The (11-20) surface of wurtzite MgO (P63mc) (5.0 Å film) was studied in GGA-PBEsol, where its average nearest-neighbour interatomic distance equals 1.923 Å, its slab thickness between the outermost nuclei equals 3.260 Å and its smallest interatomic separation equals 1.906 Å.
the (101) D0c Pt$_{3}$Al surface (4.5 Å slab) was studied in GGA-PBEsol, where its average nearest-neighbour interatomic distance equals 2.620 Å, its slab thickness between the outermost nuclei equals 2.204 Å and its smallest interatomic separation equals 2.618 Å.
A sheet of CdI2 (R3m) (3 layers) was studied in PBE+D3(BJ), where its average nearest-neighbour interatomic distance equals 3.003 Å, its height difference Δz between the highest and lowest atoms equals 17.21 Å and its mean layer spacing equals 6.866 Å.
the (100) YScPb surface (I4/mmm, No. 139) (9.0 Å slab) was studied in GGA-PBE, where its average nearest-neighbour interatomic distance equals 3.138 Å, its slab thickness between the outermost nuclei equals 6.936 Å and its smallest interatomic separation equals 3.089 Å.